the calcium cadmium copper oxide CaCdCu<sub>4</sub>O<sub>6</sub> [Pmm2] was studied in PBEsol, where its volume equals 12 Å³/atom. the lead cadmium tin sulfide Pb<sub>2</sub>CdSnS<sub>4</sub> [P4mm] ((001) in-plane biaxial strain of +1%) was studied in BEEF-vdW, where its volume equals 26 Å³/atom. Within OFR2, the hafnium niobium tungsten nitride HfNb<sub>5</sub>WN<sub>7</sub> [I4mm] is found to have a density of states within about 0.4 eV of the Fermi level of 0.382 states/eV per atom. the indium gallium nitride InGa<sub>6</sub>N<sub>7</sub> [R3m] (-0.5% [1-100] uniaxial strain) was studied in PBEsol, where its hole mass (harmonic mean over directions) equals 0.543 m_e, its energy relative to the unstrained cell equals 0.256 meV/atom and its uniaxial stress, positive in tension equals -1.248 GPa. Within r²SCAN+D3(BJ), C<sub>14</sub>H<sub>10</sub>N<sub>4</sub>O<sub>4</sub> [P-1] (pressure: 1 GPa) is found to have a theoretical band gap of 2.8 eV. LiMgBN<sub>2</sub> [I-4m2] was studied in PBEsol, where its elastic constant C13 equals 65.59 GPa, its elastic constant C33 equals 167.7 GPa, its elastic constant C44 equals 9.84 GPa, its Poisson's ratio (Hill average) equals 0.370, its longitudinal speed of sound in a polycrystal equals 7.903 km/s and its transverse speed of sound in a polycrystal equals 3.593 km/s. Within PET-OMat-S (machine-learned potential), the vanadium iron gallium nitride V<sub>2</sub>FeGaN [P4/mmm] is found to have a lowest optical phonon at the zone centre (negative if imaginary) of 89.21 cm⁻¹. RbKNaBi [P63mc] was studied in PBEsol, where its elastic constant C44 equals 6.92 GPa, its Poisson's ratio (Hill average) equals 0.243, its longitudinal speed of sound in a polycrystal equals 2.544 km/s, its transverse speed of sound in a polycrystal equals 1.482 km/s and its elastic Debye temperature equals 142.3 K.